Relaxed structures from a DFT study of an N vacancy near the interface of pseudomorphic Al0.5Ga0.5N on GaN(0001)

They can include metastable forms and reference structures, such as a clean host or a free molecule. Learned potentials proposed many of the starting structures, and made any amorphous part.

A periodic cell (Al40Ga120N159, charge -1), relaxed in HSE06:
319
Lattice="12.7344 0 0 0 11.0283 0 0 0 25.6158" pbc="T T T"
N 1.451 4.678 0.561
N 6.362 1.841 0.731
N 9.537 1.844 0.684
N 3.173 1.911 0.722
N 12.732 1.85 0.723
N 7.918 4.598 0.683
N 11.09 4.616 0.71
N 6.327 7.338 0.701
N 3.173 7.363 0.725
N 9.525 7.363 0.726
N 12.694 7.401 0.667
N 1.593 10.148 0.745
N 4.76 10.123 0.688
N 7.942 10.108 0.734
N 11.124 10.127 0.683
N 4.701 4.571 0.769
Ga 11.136 0.933 1.34
Ga 9.512 3.682 1.34
Ga 12.691 3.702 1.316
Ga 7.93 6.429 1.344
Ga 1.546 6.468 1.303
Ga 11.129 6.454 1.342
Ga 6.34 9.18 1.349
Ga 12.723 9.224 1.344
Ga 4.753 0.94 1.355
Ga 7.954 0.922 1.358
Ga 1.619 0.973 1.391
Ga 6.33 3.679 1.368
Ga 4.741 6.399 1.395
Ga 3.182 9.201 1.36
Ga 9.546 9.201 1.353
Ga 2.98 3.788 1.454
N 4.846 0.856 3.299
N 8.001 0.888 3.311
N 11.178 0.924 3.299
N 1.714 1.015 3.346
N 6.441 3.639 3.306
N 9.563 3.672 3.298
N 12.697 3.68 3.268
N 4.742 6.287 3.349
N 7.961 6.417 3.303
N 1.564 6.479 3.26
N 11.144 6.45 3.297
N 6.371 9.126 3.308
N 0.026 9.234 3.303
N 3.203 9.171 3.313
N 9.569 9.188 3.308
Ga 1.68 4.552 3.656
Ga 6.409 1.808 3.936
Ga 9.582 1.834 3.932
Ga 0.054 1.857 3.921
Ga 7.98 4.583 3.942
Ga 11.152 4.606 3.923
Ga 3.185 7.309 3.924
Ga 6.336 7.272 3.942
Ga 9.548 7.349 3.931
Ga 0.005 7.377 3.924
Ga 4.795 10.076 3.943
Ga 7.961 10.077 3.933
Ga 11.159 10.121 3.936
Ga 1.642 10.161 3.932
Ga 3.411 2.002 4.019
Ga 4.734 4.313 4.018
N 1.657 4.561 5.761
N 0.025 1.827 5.886
N 6.396 1.82 5.907
N 9.575 1.829 5.895
N 7.99 4.581 5.906
N 11.17 4.59 5.885
N 0.017 7.342 5.885
N 3.203 7.34 5.89
N 6.384 7.335 5.902
N 9.564 7.343 5.894
N 1.61 10.099 5.894
N 4.798 10.088 5.906
N 7.976 10.093 5.896
N 11.16 10.102 5.897
N 3.213 1.797 5.983
N 4.824 4.589 5.982
Ga 1.612 0.904 6.529
Ga 7.985 0.904 6.525
Ga 11.17 0.916 6.518
Ga 0.058 3.679 6.463
Ga 3.212 3.659 6.521
Ga 9.584 3.667 6.522
Ga 1.617 6.387 6.463
Ga 4.792 6.421 6.532
Ga 7.975 6.418 6.527
Ga 11.161 6.425 6.514
Ga 0.023 9.178 6.514
Ga 3.197 9.174 6.521
Ga 6.386 9.17 6.525
Ga 9.569 9.18 6.523
Ga 4.809 0.893 6.551
Ga 6.404 3.656 6.552
N 1.606 6.413 8.449
N 1.601 0.905 8.5
N 4.803 0.902 8.511
N 7.981 0.907 8.492
N 11.161 0.912 8.482
N 0.026 3.673 8.452
N 3.196 3.669 8.495
N 6.395 3.659 8.514
N 9.573 3.667 8.485
N 4.79 6.431 8.503
N 7.975 6.423 8.491
N 11.156 6.425 8.48
N 0.016 9.179 8.479
N 3.195 9.18 8.489
N 6.386 9.178 8.49
N 9.567 9.181 8.488
Ga 0.016 1.838 9.104
Ga 3.2 1.828 9.106
Ga 6.389 1.823 9.131
Ga 9.571 1.83 9.113
Ga 1.609 4.587 9.107
Ga 4.79 4.585 9.11
Ga 7.984 4.587 9.121
Ga 11.169 4.584 9.099
Ga 0.022 7.338 9.094
Ga 3.188 7.338 9.105
Ga 6.383 7.343 9.119
Ga 9.566 7.342 9.114
Ga 1.603 10.098 9.116
Ga 4.791 10.092 9.12
Ga 7.974 10.098 9.118
Ga 11.162 10.102 9.108
N 0.006 1.836 11.074
N 3.196 1.832 11.074
N 6.378 1.828 11.093
N 9.564 1.833 11.075
N 1.602 4.592 11.071
N 4.784 4.587 11.081
N 7.975 4.591 11.081
N 11.154 4.587 11.069
N 0.014 7.346 11.062
N 3.186 7.343 11.075
N 6.381 7.347 11.081
N 9.559 7.345 11.079
N 1.598 10.101 11.082
N 4.787 10.1 11.081
N 7.967 10.101 11.083
N 11.155 10.105 11.071
Ga 1.602 0.916 11.696
Ga 4.781 0.91 11.713
Ga 7.973 0.913 11.707
Ga 11.152 0.913 11.71
Ga 0.012 3.673 11.7
Ga 3.191 3.669 11.708
Ga 6.379 3.672 11.703
Ga 9.563 3.67 11.711
Ga 1.597 6.426 11.711
Ga 4.784 6.428 11.698
Ga 7.968 6.427 11.716
Ga 11.156 6.428 11.694
Ga 0.006 9.181 11.708
Ga 3.192 9.182 11.702
Ga 6.375 9.182 11.717
Ga 9.563 9.186 11.701
N 1.625 0.935 13.656
N 4.748 0.899 13.685
N 7.994 0.934 13.663
N 11.116 0.9 13.681
N 0.034 3.693 13.658
N 3.156 3.657 13.681
N 6.401 3.692 13.661
N 9.525 3.657 13.683
N 1.564 6.414 13.682
N 4.808 6.45 13.658
N 7.933 6.414 13.685
N 11.177 6.449 13.655
N 3.217 9.205 13.66
N 6.341 9.171 13.687
N 9.585 9.206 13.659
N 12.706 9.17 13.68
Ga 0.005 1.838 14.273
Al 3.184 1.836 14.26
Ga 6.372 1.838 14.275
Al 9.553 1.836 14.263
Al 1.593 4.593 14.26
Ga 4.78 4.595 14.273
Al 7.961 4.593 14.262
Ga 11.148 4.596 14.274
Al 0.001 7.35 14.26
Ga 3.188 7.352 14.275
Al 6.368 7.35 14.263
Ga 9.557 7.352 14.274
Ga 1.596 10.109 14.272
Al 4.776 10.107 14.263
Ga 7.965 10.109 14.278
Al 11.144 10.107 14.26
N 3.149 1.821 16.157
N 9.515 1.821 16.16
N 0.025 1.857 16.233
N 6.393 1.857 16.235
N 1.556 4.579 16.158
N 4.801 4.614 16.233
N 7.923 4.579 16.159
N 11.167 4.615 16.233
N 6.332 7.336 16.16
N 12.698 7.336 16.158
N 3.209 7.372 16.234
N 9.576 7.372 16.233
N 1.618 10.128 16.231
N 4.74 10.093 16.16
N 7.984 10.128 16.237
N 11.107 10.093 16.158
Al 1.594 0.925 16.796
Ga 4.763 0.916 16.804
Al 7.96 0.925 16.8
Ga 11.129 0.916 16.802
Al 0.001 3.682 16.797
Ga 3.171 3.673 16.801
Al 6.368 3.681 16.799
Ga 9.537 3.673 16.803
Ga 1.579 6.431 16.802
Al 4.777 6.439 16.798
Ga 7.946 6.43 16.804
Al 11.143 6.44 16.797
Al 3.185 9.197 16.798
Ga 6.354 9.187 16.806
Al 9.552 9.196 16.799
Ga 12.722 9.189 16.801
N 1.618 0.945 18.688
N 7.982 0.944 18.695
N 0.023 3.701 18.69
N 6.391 3.701 18.692
N 4.801 6.459 18.69
N 11.165 6.461 18.689
N 3.21 9.219 18.692
N 9.575 9.216 18.693
N 4.735 0.907 18.762
N 11.1 0.907 18.759
N 3.142 3.664 18.759
N 9.506 3.663 18.761
N 1.551 6.424 18.759
N 7.917 6.42 18.763
N 6.326 9.178 18.765
N 12.694 9.182 18.759
Ga 0 1.846 19.329
Al 3.168 1.841 19.332
Ga 6.365 1.85 19.34
Al 9.534 1.841 19.333
Al 1.575 4.599 19.328
Ga 4.774 4.606 19.334
Al 7.94 4.598 19.336
Ga 11.137 4.608 19.328
Ga 3.186 7.366 19.331
Al 6.35 7.355 19.337
Ga 9.547 7.364 19.335
Al 12.716 7.359 19.327
Ga 1.592 10.122 19.335
Al 4.76 10.114 19.338
Ga 7.957 10.12 19.338
Al 11.126 10.113 19.333
N 3.135 1.828 21.22
N 9.499 1.826 21.223
N 1.538 4.588 21.217
N 7.902 4.583 21.227
N 6.315 7.34 21.227
N 12.679 7.349 21.214
N 4.728 10.102 21.229
N 11.092 10.099 21.223
N 0.017 1.86 21.285
N 6.381 1.866 21.299
N 4.789 4.622 21.289
N 11.149 4.625 21.282
N 3.205 7.384 21.287
N 9.562 7.38 21.293
N 1.611 10.14 21.293
N 7.973 10.135 21.297
Al 12.714 3.686 21.846
Ga 1.566 6.45 21.846
Al 1.587 0.936 21.873
Ga 4.746 0.927 21.879
Al 7.948 0.931 21.872
Ga 11.118 0.923 21.867
Ga 3.156 3.681 21.861
Al 6.349 3.69 21.878
Ga 9.519 3.679 21.865
Al 4.764 6.441 21.874
Ga 7.93 6.436 21.872
Al 11.13 6.449 21.861
Al 3.176 9.206 21.872
Ga 6.34 9.191 21.875
Al 9.541 9.203 21.87
Ga 12.711 9.201 21.867
N 12.725 3.7 23.725
N 4.715 0.919 23.836
N 7.975 0.946 23.764
N 11.091 0.913 23.82
N 1.619 0.961 23.766
N 3.113 3.678 23.807
N 6.365 3.709 23.771
N 9.485 3.666 23.818
N 7.901 6.424 23.826
N 1.535 6.454 23.787
N 4.787 6.452 23.767
N 11.156 6.47 23.751
N 3.203 9.227 23.764
N 6.312 9.176 23.831
N 9.569 9.222 23.762
N 12.687 9.198 23.82
Al 1.536 4.626 24.336
Al 9.528 1.847 24.404
Al 3.159 1.877 24.435
Ga 6.354 1.852 24.405
Ga 12.727 1.855 24.392
Ga 4.731 4.597 24.431
Al 7.923 4.601 24.407
Ga 11.12 4.612 24.382
Ga 3.172 7.368 24.395
Al 6.333 7.351 24.419
Ga 9.534 7.365 24.395
Al 12.709 7.375 24.391
Ga 1.587 10.138 24.409
Al 4.753 10.123 24.413
Ga 7.945 10.118 24.401
Al 11.122 10.123 24.404

A periodic cell (Al40Ga120N159, charge -2, net moment 1 μB), relaxed in HSE06:
319
Lattice="12.7344 0 0 0 11.0283 0 0 0 25.6158" pbc="T T T"
N 1.452 4.677 0.559
N 6.363 1.841 0.727
N 9.537 1.844 0.679
N 3.173 1.911 0.718
N 12.733 1.851 0.718
N 7.919 4.598 0.678
N 11.091 4.616 0.705
N 6.328 7.338 0.696
N 3.173 7.363 0.721
N 9.525 7.363 0.722
N 12.695 7.4 0.662
N 1.593 10.147 0.74
N 4.761 10.123 0.683
N 7.943 10.108 0.729
N 11.124 10.127 0.678
N 4.703 4.572 0.765
Ga 11.136 0.933 1.339
Ga 9.513 3.682 1.339
Ga 12.693 3.702 1.316
Ga 7.93 6.43 1.343
Ga 1.546 6.467 1.303
Ga 11.129 6.454 1.34
Ga 6.34 9.18 1.348
Ga 12.724 9.224 1.342
Ga 4.753 0.939 1.354
Ga 7.955 0.922 1.356
Ga 1.619 0.973 1.39
Ga 6.331 3.679 1.367
Ga 4.742 6.4 1.393
Ga 3.182 9.2 1.359
Ga 9.546 9.201 1.352
Ga 2.982 3.788 1.462
N 4.847 0.853 3.295
N 8.001 0.889 3.306
N 11.177 0.925 3.294
N 1.712 1.013 3.341
N 6.441 3.64 3.302
N 9.563 3.672 3.293
N 12.697 3.68 3.265
N 4.743 6.289 3.344
N 7.961 6.418 3.298
N 1.564 6.481 3.256
N 11.144 6.45 3.292
N 6.372 9.126 3.303
N 0.025 9.234 3.297
N 3.203 9.171 3.309
N 9.569 9.188 3.303
Ga 1.68 4.554 3.66
Ga 6.409 1.808 3.935
Ga 9.582 1.835 3.932
Ga 0.054 1.857 3.921
Ga 7.979 4.584 3.942
Ga 11.151 4.605 3.922
Ga 3.186 7.309 3.924
Ga 6.336 7.273 3.941
Ga 9.548 7.349 3.93
Ga 0.004 7.378 3.924
Ga 4.796 10.075 3.942
Ga 7.962 10.077 3.933
Ga 11.159 10.121 3.936
Ga 1.641 10.161 3.932
Ga 3.409 2.001 4.014
Ga 4.731 4.314 4.014
N 1.657 4.561 5.756
N 0.024 1.828 5.883
N 6.395 1.82 5.903
N 9.575 1.829 5.892
N 7.989 4.582 5.902
N 11.169 4.591 5.882
N 0.016 7.342 5.882
N 3.203 7.34 5.886
N 6.384 7.335 5.899
N 9.563 7.343 5.891
N 1.609 10.099 5.891
N 4.798 10.088 5.903
N 7.975 10.094 5.893
N 11.159 10.102 5.894
N 3.213 1.796 5.978
N 4.823 4.589 5.977
Ga 1.612 0.904 6.53
Ga 7.984 0.905 6.527
Ga 11.17 0.916 6.519
Ga 0.057 3.679 6.464
Ga 3.211 3.659 6.521
Ga 9.584 3.667 6.523
Ga 1.616 6.388 6.464
Ga 4.792 6.421 6.533
Ga 7.974 6.419 6.528
Ga 11.161 6.425 6.516
Ga 0.022 9.178 6.516
Ga 3.197 9.174 6.522
Ga 6.386 9.17 6.526
Ga 9.569 9.18 6.524
Ga 4.808 0.893 6.551
Ga 6.403 3.657 6.552
N 1.606 6.413 8.449
N 1.601 0.906 8.499
N 4.803 0.902 8.51
N 7.98 0.907 8.492
N 11.161 0.912 8.482
N 0.026 3.673 8.451
N 3.196 3.669 8.494
N 6.394 3.659 8.513
N 9.573 3.667 8.485
N 4.79 6.431 8.502
N 7.975 6.423 8.49
N 11.156 6.425 8.48
N 0.016 9.18 8.479
N 3.196 9.18 8.489
N 6.385 9.178 8.49
N 9.567 9.181 8.488
Ga 0.016 1.838 9.106
Ga 3.2 1.828 9.108
Ga 6.389 1.823 9.133
Ga 9.571 1.83 9.115
Ga 1.608 4.588 9.108
Ga 4.79 4.585 9.112
Ga 7.983 4.587 9.123
Ga 11.169 4.584 9.101
Ga 0.022 7.338 9.096
Ga 3.188 7.338 9.107
Ga 6.383 7.343 9.121
Ga 9.566 7.342 9.117
Ga 1.603 10.098 9.118
Ga 4.791 10.093 9.122
Ga 7.974 10.098 9.12
Ga 11.161 10.102 9.11
N 0.005 1.836 11.077
N 3.195 1.833 11.078
N 6.376 1.828 11.096
N 9.563 1.834 11.079
N 1.601 4.592 11.074
N 4.783 4.587 11.084
N 7.974 4.592 11.084
N 11.152 4.588 11.073
N 0.013 7.347 11.066
N 3.185 7.343 11.079
N 6.379 7.348 11.084
N 9.558 7.346 11.083
N 1.597 10.101 11.085
N 4.786 10.1 11.085
N 7.966 10.102 11.086
N 11.154 10.106 11.075
Ga 1.601 0.916 11.698
Ga 4.78 0.91 11.716
Ga 7.972 0.914 11.709
Ga 11.151 0.914 11.712
Ga 0.011 3.674 11.702
Ga 3.189 3.669 11.71
Ga 6.378 3.673 11.705
Ga 9.562 3.67 11.713
Ga 1.596 6.426 11.713
Ga 4.783 6.428 11.7
Ga 7.967 6.427 11.718
Ga 11.156 6.428 11.697
Ga 0.005 9.181 11.71
Ga 3.191 9.183 11.704
Ga 6.374 9.182 11.719
Ga 9.563 9.186 11.703
N 1.625 0.935 13.662
N 4.748 0.899 13.691
N 7.995 0.934 13.669
N 11.116 0.9 13.688
N 0.034 3.693 13.664
N 3.156 3.657 13.688
N 6.402 3.692 13.667
N 9.525 3.657 13.689
N 1.564 6.414 13.688
N 4.809 6.45 13.664
N 7.932 6.414 13.692
N 11.177 6.449 13.661
N 3.217 9.206 13.665
N 6.34 9.171 13.693
N 9.585 9.206 13.665
N 12.706 9.17 13.687
Ga 0.006 1.838 14.274
Al 3.184 1.836 14.262
Ga 6.372 1.838 14.276
Al 9.553 1.836 14.265
Al 1.593 4.593 14.262
Ga 4.78 4.596 14.275
Al 7.96 4.593 14.264
Ga 11.148 4.596 14.275
Al 6.368 7.35 14.265
Al 0.001 7.35 14.262
Ga 3.188 7.352 14.276
Ga 9.557 7.352 14.275
Ga 1.597 10.11 14.273
Al 4.776 10.107 14.265
Ga 7.965 10.109 14.279
Al 11.144 10.107 14.262
N 3.148 1.821 16.162
N 9.514 1.821 16.164
N 0.025 1.857 16.238
N 6.393 1.857 16.24
N 1.556 4.579 16.162
N 4.801 4.614 16.239
N 7.923 4.578 16.164
N 11.167 4.615 16.239
N 6.331 7.336 16.164
N 12.698 7.336 16.162
N 3.209 7.372 16.239
N 9.576 7.372 16.239
N 1.618 10.129 16.237
N 4.74 10.093 16.164
N 7.984 10.128 16.242
N 11.106 10.093 16.162
Al 1.594 0.925 16.796
Ga 4.763 0.916 16.803
Al 7.959 0.925 16.801
Ga 11.129 0.916 16.802
Al 0.001 3.682 16.797
Ga 3.171 3.673 16.801
Al 6.368 3.681 16.799
Ga 9.536 3.673 16.802
Ga 1.579 6.431 16.801
Al 4.777 6.439 16.798
Ga 7.946 6.43 16.803
Al 11.143 6.44 16.797
Al 3.185 9.197 16.799
Ga 6.354 9.187 16.805
Al 9.552 9.196 16.799
Ga 12.722 9.189 16.801
N 1.619 0.945 18.69
N 7.983 0.944 18.697
N 0.024 3.701 18.692
N 6.391 3.701 18.694
N 4.802 6.459 18.692
N 11.166 6.461 18.691
N 3.211 9.219 18.694
N 9.575 9.216 18.695
N 4.736 0.907 18.765
N 11.1 0.907 18.762
N 3.142 3.664 18.762
N 9.506 3.663 18.763
N 1.551 6.423 18.762
N 7.917 6.42 18.765
N 6.326 9.177 18.767
N 12.694 9.181 18.761
Ga 0 1.846 19.328
Al 3.169 1.841 19.331
Ga 6.365 1.85 19.338
Al 9.534 1.84 19.332
Al 1.576 4.599 19.327
Ga 4.774 4.606 19.332
Al 7.94 4.597 19.335
Ga 11.137 4.607 19.326
Ga 3.186 7.366 19.33
Al 6.35 7.355 19.336
Ga 9.547 7.363 19.333
Al 12.717 7.359 19.326
Ga 1.592 10.122 19.333
Al 4.761 10.114 19.337
Ga 7.957 10.12 19.336
Al 11.127 10.113 19.332
N 3.135 1.828 21.219
N 9.499 1.826 21.223
N 1.538 4.587 21.216
N 7.902 4.583 21.226
N 6.315 7.34 21.227
N 12.679 7.349 21.213
N 4.728 10.102 21.229
N 11.092 10.099 21.222
N 0.018 1.86 21.284
N 6.381 1.866 21.299
N 4.789 4.622 21.289
N 11.15 4.625 21.282
N 3.206 7.384 21.287
N 9.562 7.38 21.292
N 1.611 10.14 21.292
N 7.974 10.135 21.296
Al 12.715 3.685 21.844
Ga 1.566 6.45 21.844
Al 1.588 0.936 21.871
Ga 4.746 0.926 21.878
Al 7.948 0.931 21.87
Ga 11.118 0.923 21.864
Ga 3.157 3.68 21.86
Al 6.349 3.69 21.876
Ga 9.52 3.679 21.863
Al 4.764 6.441 21.872
Ga 7.93 6.436 21.869
Al 11.131 6.448 21.859
Al 3.176 9.206 21.87
Ga 6.341 9.191 21.873
Al 9.541 9.203 21.867
Ga 12.712 9.2 21.864
N 12.726 3.7 23.722
N 11.157 6.47 23.747
N 4.716 0.919 23.833
N 7.976 0.946 23.761
N 11.091 0.913 23.817
N 1.62 0.961 23.763
N 3.114 3.677 23.804
N 6.366 3.709 23.768
N 9.486 3.666 23.814
N 7.901 6.423 23.823
N 1.536 6.453 23.784
N 4.788 6.452 23.764
N 3.203 9.227 23.76
N 6.313 9.175 23.827
N 9.57 9.222 23.758
N 12.687 9.198 23.816
Al 1.537 4.625 24.336
Al 9.529 1.846 24.402
Al 3.16 1.877 24.434
Ga 6.354 1.852 24.403
Ga 12.728 1.855 24.39
Ga 4.732 4.597 24.43
Al 7.924 4.601 24.405
Ga 11.121 4.611 24.381
Ga 3.173 7.368 24.393
Al 6.334 7.35 24.416
Ga 9.535 7.365 24.393
Al 12.71 7.375 24.389
Ga 1.588 10.138 24.407
Al 4.753 10.123 24.41
Ga 7.945 10.118 24.399
Al 11.123 10.123 24.401
